r2SCAN+rVV10 with HSE06 band edges predicts that Nd on Sr's site in SrCuSb (P63/mmc) has a number of unpaired non-4f electrons (q = +1) of 0.00 and a number of unpaired non-4f electrons (q = 0) of 1.
r2SCAN with HSE06 band edges predicts that a praseodymium atom occupying a barium lattice site in double perovskite barium magnesium tungstate (No. 225) (remark: further charges may be stable) has a number of unpaired non-4f electrons (q = +1) of 0.00 and a number of unpaired non-4f electrons (q = 0) of 1.